Calculated properties

| crystal | symmetry | system | method | remark | result | measured |
|---|---|---|---|---|---|---|
| VCoGe (vanadium cobalt germanide) | P6_3/mmc | -2.4% isotropic strain within the (0001) plane | PET-OMAD-S (machine-learned potential) | - | V/N 11.7 Å^3/atom | - |
| Ti-Co-Au compound TiCo4Au | F-43m | - | PBEsol+SOC | doubtful | magnetic moment per atom 0.79 μB/atom | - |
| ordered IrNiGe0.5Si0.5 | P4mm | - | HSE06 hybrid DFT | - | theoretical energy band gap 0.00 eV | - |
| Sr-Mg-Al compound SrMgAl4 | P6/mmm | uniaxial [11-20] strain of -2% | vdW-DF-cx | doubtful: the k-mesh, or the interpolation on it, may be too coarse | V/N 22.3 Å^3/atom | - |
| HfO2 | Pca21 | - | HSE06 hybrid DFT | - | theoretical energy band gap 6.08 eV | HfO2 (amorphous): band gap 5.7 eV (electron energy loss spectroscopy) |
| ordered CdS0.6Se0.2Te0.2 | Imm2 | - | r2SCAN meta-GGA | doubtful | direction-averaged hole mass m_h (harmonic mean) 0.610 m_0 | - |
| SrMg2P2O8 | R-3 | - | r2SCAN+D4 | - | low-frequency dielectric constant 10.1 | - |
| Al3PTe2 | I4/mmm | - | DFT (PBEsol) | - | D_calc 4.646 g cm⁻³; mean distance to the closest neighbouring atom 2.578 angstrom; a-axis length 3.824 angstrom; lattice parameter c 17.95 angstrom; mean bond length between the Al site and its 6 nearest neighbours 2.829 angstrom | - |
| Hf-Nb-Ag compound HfNbAg | P4/nmm | - | MACE-MPA-0 (machine-learned potential) | - | isotropic shear modulus μ (Hill approximation) 46.35 GPa; VRH Young's modulus 123.4 GPa; elastic stiffness coefficient c11 169.1 GPa; elastic stiffness coefficient c12 95.63 GPa; elastic stiffness coefficient c13 100.7 GPa; elastic stiffness coefficient c33 162.7 GPa | - |
| TiAgB (titanium silver boride) | Cmcm | -1.2% isotropic strain within the (100) plane | DFT (PBEsol) | without LO-TO splitting | highest phonon wavenumber at q = 0 (without LO–TO splitting) 887 cm-1 | - |
| Sr-Cu compound Sr2Cu | I4/mcm | in the Sr2Au lattice | HSE06 hybrid DFT | - | density of states within about 0.2 eV of the Fermi energy 0.689 states/eV per atom | - |
| Ti3GeO8 | Pmmm | - | PBEsol+U | - | V/N 10.2 Å^3/atom | - |
| LaMo2B2N | I4/mmm | - | DFT (PBEsol) | without LO-TO splitting | highest phonon wavenumber at q = 0 (without LO–TO splitting) 1272 cm-1 | - |
| ordered AlP0.25As0.75 | R3m | +2% isotropic strain within the (0001) plane | WC | - | V/N 22.9 Å^3/atom | - |
| Zr-Ta compound ZrTa7 | P4/mmm | - | r2SCAN meta-GGA | - | D_calc 15.18 g cm⁻³; mean distance to the closest neighbouring atom 2.871 angstrom; a-axis length 4.712 angstrom; lattice parameter c 6.691 angstrom; mean bond length between the Zr site and its 8 nearest neighbours 2.927 angstrom | - |
| Ti4NiAg | P4/mmm | on the lattice of Ti4NiCu | HSE06 hybrid DFT | - | lowest q = 0 optical phonon frequency ν_opt (minus sign if imaginary) 111.2 cm-1 | - |